Simulation summary

Task: estimate the HSE06@PBE result for tetragonal Cs2RbI3(110) (I4/mmm, tetragonal) (slab thickness = 11.3 Å).
Answer: electron affinity (EA) 1.3 eV

Task: estimate the DFT-PBEsol result for monoclinic GaAlS3(010) (Cm, monoclinic) (slab thickness = 3.6 Å).
Answer: electron affinity (EA) 4.2 eV

Q: What does DFT-r2SCAN give for gamma-copper monobromide(110) (F-43m, cubic) (slab thickness = 6.1 Å)?
A: The electron affinity (EA) is 4.0 eV.

Q: What does DFT-PBE give for the (110) surface of sinoite (disilicon dinitride oxide) (slab thickness = 18.8 Å) (remark: doubtful: it includes the strain energy of another functional's geometry)?
A: The specific surface energy is 1.8 J m-2.

Q: What does DFT-PBE give for ZnHfO2F2 (Cm)?
A: The cell volume per atom is 11 Å³/atom.

Q: What does BLYP give for tetragonal ordered Sc0.5Al0.5N(001) (I4_1/amd, tetragonal) (slab thickness = 8.3 Å)?
A: The IP is 3.6 eV.

Q: What does DFT-PBEsol give for cubic BaSrSbVO6 (F-43m, cubic)?
A: The magnetic moment per atom is 0.2 μ_B/atom.

Task: estimate the rVV10 result for trigonal Sc2Ge2S5 (P-3m1, trigonal).
Answer: bulk modulus B0 46 GPa